First-principles data

## trigonal AuCu₂InSn₄(101̄0) (space group P3̄m1, #164), 11.3 Å film
r²SCAN+SOC results
electron work function: 4.22 eV

## orthorhombic Ca₂LaRh(1 1 0) (space group Cmcm, #63), 7.5 Å film
PBEsol results
mean density of states in a window of roughly ±0.2 eV centred on EF: 0.922 states/eV per atom

## CoPSe (space group P213), neutral Se vacancy, 48-atom cell, from the pure elements
HSE06 results
remark: doubtful: it includes the strain energy of another functional's geometry
defect formation enthalpy ΔHf: 3.90 eV

## orthorhombic In₃B₂PAs₄(1 0 0) (space group Imm2, #44), 7.6 Å film
r²SCAN+D4 results
remark: doubtful: it includes the strain energy of another functional's geometry
surface energy σ: 0.53 J/m2

## orthorhombic Ti₃Nb₁₃ (space group Amm2, #38), Sc_Ti (next to 12 Nb and 2 Ti), 1 in 6
HSE06 results
remark: doubtful: it includes the strain energy of another functional's geometry
energy of substitution: 0.28 eV

## monoclinic Fe₃CoNi₆(0 1 0) (space group P2₁/m, #11), 8.0 Å film
r²SCAN+rVV10 results
remark: doubtful: it includes the strain energy of another functional's geometry
surface energy σ: 2.51 J/m2

## CaMgY₂, film, in (110) orientation,, about 8 Å thick (on the ordered crystal's own axes), with Ba for the outermost Ca
HSE06 results
mean density of states in a window of roughly ±0.2 eV centred on EF: 1.266 states/eV per atom

## trigonal CsVMo₂O₈ (space group P3̄, #147)
HSE06 results
remark: doubtful
calculated widest gap in the density of states around EF: 1.854 eV

## RbCuO2 (space group Cmcm), (100) surface, 9.7 Å film
vdW-DF3-opt2 results
electron affinity χ: 2.96 eV

## tetragonal BeNi₂Si (space group P4/mmm, #123), V_Si[0], 32-atom cell, from the pure elements
r2SCAN results
defect formation enthalpy ΔHf: 0.88 eV

## WC-type vanadium(III) nitride
PBEsol+DMFT results
largest long-lived d-shell local moment in the paramagnetic state: 0.037 Bohr magnetons
largest equal-time local magnetic moment of any d shell: 1.666 Bohr magnetons
m*/m_band: 1.229

## trigonal Ti₅NbAl₂C₄ (space group P3m1, #156), V_Nb[0], 48-atom cell, from the pure elements
PBEsol results
defect formation enthalpy ΔHf: 5.06 eV

## D019 MoIr₃, Ti_Ir, 1 in 18
HSE12s+SOC results
mean density of states in a window of roughly ±0.4 eV centred on EF: 0.557 states/eV per atom

## tetragonal PdAu₆Cu (space group P4/mmm, #123), Au_Cu[0], 32-atom cell
PBEsol results
mean density of states in a window of roughly ±0.4 eV centred on EF: 0.317 states/eV per atom

## orthorhombic silver aluminium oxide (AgAlO₂) (space group Pna2₁, #33), P_O (3-fold site), 1 in 16
LDA results
remark: doubtful: it includes the strain energy of another functional's geometry
energy of substitution: 5.01 eV

## monoclinic IrNiO₄ (space group P2/c, #13)
PET-OMat-S (machine-learned potential) results
lowest optical phonon frequency at Γ (imaginary shown as negative): 137.7 1/cm

## tetragonal MgNi₂P₂ (space group I4/mmm, #139)
PBEsol results
second-order elastic constant C33: 264.6 GPa
second-order elastic constant C44: 40.74 GPa
VRH Poisson's ratio: 0.363
polycrystalline longitudinal sound velocity: 6.299 km/s
S-wave velocity of the polycrystalline material: 2.920 km/s
ΘD (elastic): 416.2 K

## hexagonal ScTi₂Zn₆ (space group P6/mmm, #191)
rev-vdW-DF2 results
remark: doubtful: it includes the strain energy of another functional's geometry
formation energy per atom: -0.24 eV/atom

## monoclinic Ca₂FeSbO₆ (space group P2₁/c, #14), Co_Fe, 1 in 4
HSE06 results
remark: not the ground state
length of lattice vector a: 5.410 angstrom
unit-cell parameter b: 5.542 angstrom
unit-cell edge length c: 9.422 angstrom
mean dopant–neighbour distance over the 6 closest atoms: 2.014 angstrom
relative variation of the volume per atom: -0.231 %

## cubic elemental tin (Sn) (space group Pa3̄, #205), (1 1 0) face, 8.5 Å film
BEEF-vdW results
calculated band-gap energy: 0.00 eV
experiment: bulk Sn (α (gray tin), Fd-3m): band gap 0.0 eV (zero-gap)

## hexagonal MgCuSb(101̄0) (space group P6₃mc, #186), 7.5 Å film
r2SCAN results
surface energy σ: 0.94 J/m2

## tetragonal LaIr₂B₂N (space group I4/mmm, #139), P_N, 1 in 5
LDA results
remark: doubtful: it includes the strain energy of another functional's geometry
energy of substitution: 2.69 eV

## tetragonal Rb₃KS₂ (space group P4̄m2, #115), Bi_S, 1 in 8
TASK results
net spin magnetic moment per cell: 1 Bohr magnetons

## Sc2InHf2N5 (space group C2/m)
HSE06 results
mean density of states in a window of roughly ±0.4 eV centred on EF: 0.189 states/eV per atom

## monoclinic Sb₂AsS₂ (space group C2/m, #12), Ir_Sb (5-fold site), 1 in 12
M11 results
calculated widest gap in the density of states around EF: 4.868 eV
calculated ε(lowest unoccupied) − ε(highest occupied): 4.868 eV

## rhombohedral ZrTi₃Te₈ (space group R3̄m, #166)
r2SCAN results
mean density of states in a window of roughly ±0.4 eV centred on EF: 0.419 states/eV per atom

## monoclinic La₄N₂SSe₂(0 1 0) (space group C2/m, #12), 6.0 Å film
PBEsol results
IP: 3.22 eV

## rhombohedral AcGaF₆(112̄0) (space group R3̄m, #166), 10.7 Å film
HSE06 results
electron affinity χ: 2.24 eV

## tetragonal In₄AlSb₅(1 0 0) (space group I4̄m2, #119), 9.1 Å film
HISS results
IP: 5.18 eV

## RhSn₂, film, in (101) orientation,, about 11 Å thick, with Ga for the outermost Sn
PBEsol results
mean density of states in a window of roughly ±0.2 eV centred on EF: 0.535 states/eV per atom

## BaIrIn2 (space group R3m), (11-20) surface, 4.7 Å film
HSE06 results
remark: doubtful: it includes the strain energy of another functional's geometry
surface energy σ: 0.67 J/m2

## In2GaAl3Sb6 (space group P-4m2), neutral F interstitial, 24-atom cell
MS-PBEl results
calculated widest gap in the density of states around EF: 0.498 eV
calculated ε(lowest unoccupied) − ε(highest occupied): 0.000 eV